According to r²SCAN+D4, Ti4Ni2O (Fd-3m) has a local spin moment on Ti of 0.41 μB and a local spin moment on Ni of 0.37 μB.

According to HSE06+D3, rock-salt ScN (Fm-3m) has a theoretical bandgap of 0.84 eV. Experimentally, it has a band gap of 0.9 eV.

At the PBE+U level, wolframite-type MgWO4 (remark: the highest polar mode's) shows a long-wavelength transverse optical (TO) phonon frequency of 837 cm⁻¹.

According to r²SCAN0, orthorhombic Ba2SiO4 (Pnma, no. 62) has a theoretical bandgap of 7.55 eV.